DFT results

compound	space group	functional	net magnetization [μB/atom]
NaMn(SCN)3·3H2O	P-3, #147	r²SCAN+rVV10	0.0
MnIrS3	R-3	r²SCAN	0.8
rhombohedral K$_4$ScNp$_3$Se$_8$	R$\bar{3}$m, rhombohedral	r²SCAN+rVV10	0.8
TlCoUSe3	Cmcm	r²SCAN+rVV10	0.0
monoclinic Cu$_2$GeF$_8$	C2/m, monoclinic	r²SCAN+U+rVV10	0.0
triclinic Na$_2$CeNiF$_8$	P$\bar{1}$, triclinic	r²SCAN+U	0.0
tetragonal Hf$_4$CuGe	I422, tetragonal	r²SCAN	0.1
Ba8MgIn2	Immm	r²SCAN	0.2
TiAg2	P4/nmm	r²SCAN	0.0
triclinic Rb$_2$PbRhCl$_8$	P$\bar{1}$, triclinic	r²SCAN+rVV10	0.0
Cr4USe8	R-3m	r²SCAN	1.1
hexagonal Zr$_4$AuSnC$_2$	P$\bar{6}$m2, hexagonal	r²SCAN	0.1
orthorhombic ScFe$_2$CP	Cmcm, orthorhombic	r²SCAN	0.0
trigonal RbLiNpCl$_6$	P$\bar{3}$1c, trigonal	r²SCAN+rVV10	0.3
triclinic C$_{12}$H$_{14}$CoN$_4$O$_4$S$_2$	P$\bar{1}$, triclinic	r²SCAN+rVV10	0.1
CoNi2AuN	P4/mmm, tetragonal	r²SCAN	0.5
orthorhombic NiPt$_3$Cu$_4$	Immm, orthorhombic	r²SCAN	0.0
monoclinic RbNa$_2$(CO$_3$)$_2$	C2/m, monoclinic	r²SCAN	0.1
tetragonal NiRhPd$_2$	P4/mmm, tetragonal	r²SCAN	0.7
cubic Sr$_4$Nb$_3$MoO$_{12}$	Im$\bar{3}$m, cubic	r²SCAN+U	0.1
hexagonal K$_3$MgIr$_2$O$_9$	P6$_3$/mmc, hexagonal	r²SCAN	0.0
MgCoRh2N	P4/mmm	r²SCAN	0.0
K5NaCe2(SO4)6	C2/m	r²SCAN+U	0.1
YbBO3	R-3c	r²SCAN	0.0